First-principles data

Task: estimate the r2SCAN+rVV10 result for W impurity at the coincidence-matched Mo(110)/bilayer-graphene heterointerface (one solute atom in 1.12 nm², cells matched 16:22 at the surfaces, in-plane twist 6.2°, graphene strains -0.1% and -2.6%) (remark: not checked against measurements; an idealized interface, with no sites tried inside the graphene).
Answer: ΔE_seg^s, bulk Mo substitutional site → Mo fracture surface (negative if segregation is favored) 0.00 eV